Simulation summary

PET-OMat-S+D3(BJ) (machine-learned potential) predicts that Ca2Mg4Se3S3 [P2/c] (2 + 2 superlattice) has a volume of 20.2 Å^3/atom.
r2SCAN+rVV10 gives MnTaO2F4 [#123] (superlattice with a 1 + 1 repeat) a magnetic moment of 0.48 μB per atom.
r²SCAN gives KRuO3 [Pm-3m] a computed band gap of 0.00 eV.
PBEsol gives the Hf-Zr-Ti-Rh compound Hf4Zr3Ti3Rh2 [#166] (superlattice with a 1 + 1 repeat) a volume of 18.9 Å^3/atom.
HSE06 gives Sc2TaNbN4 [R3m] (2 + 2 superlattice) an enthalpy of formation of -1.70 eV/atom.
r²SCAN gives barium palladium ruthenium germanide (BaPdRuGe2) [#119] a reflectance R at λ = 589 nm of 45.59 %, a refractive index at a wavelength of 589 nm of 2.805, an extinction coefficient at 589 nm of 2.478, a refractive index at a wavelength of 193 nm of 1.634 and an extinction coefficient at 193 nm of 1.569.
PBEsol gives Ir2Ti2SiGe [#187] a density of electronic states g(E) within roughly 0.4 eV on either side of the Fermi level of 0.653 states/eV per atom.
PBEsol gives MnFeCo [Cmme] (2 + 2 superlattice) a density of electronic states g(E) within roughly 0.4 eV on either side of the Fermi level of 1.373 states/eV per atom, a spin polarization near E_F of 11.24 % and a maximum spin magnetic moment on a single atom of 2.254 Bohr magnetons.
rev-vdW-DF2 predicts that SnTeSe [#164] (superlattice with a 4 + 4 repeat) has a volume of 27.9 Å^3/atom.
HSE06 gives Al2SeS [Cmmm] (3 + 3 superlattice) a computed band gap of 0.96 eV.
PBEsol gives RbBrF [#139] a volume of 26.2 Å^3/atom.
PET-OMat-S (machine-learned potential) predicts that cobalt titanium silicide (Co2TiSi2) [#139] has a Hill-averaged shear modulus G_H of 74.62 GPa, a VRH-averaged elastic modulus E of 195.9 GPa, an elastic stiffness c11 of 248.8 GPa, an elastic stiffness c12 of 135.7 GPa, an elastic stiffness c13 of 124.8 GPa and an elastic stiffness c33 of 302.1 GPa.
HSE06+BSE gives manganese tungsten oxide (MnWO4) [#13] (remark: not the ground state) a binding energy of the lowest Q = 0 exciton of 0.412 eV and a 589 nm refractive index with excitonic contributions included of 2.433. Measurements on it find a refractive index of 2.22 (huebnerite, at 589 nm).
HSE06 gives TiTa [Pmmn] (remark: doubtful: it includes the strain energy of another functional's geometry) an enthalpy of formation of 0.08 eV/atom.
rev-vdW-DF2 predicts that AgCuC4N6 [#38] (superlattice with a 2 + 2 repeat) (remark: doubtful: two programs disagree under rev-vdW-DF2) has a volume of 13.7 Å^3/atom.
PET-MAD-S 1.6 (machine-learned potential) gives titanium telluride (TiTe) [#187] an enthalpy of formation of -0.72 eV/atom.